DFT results

* ordered Si0.5Sn0.5(100) surface (Pnnm), 12.0 Å film, hydrogen-capped: HSEsol IP 5.17 eV
* Sr2ZnGeN(010) surface (P2_1/m), 3.8 Å film: DFT (r2SCAN) IP 2.40 eV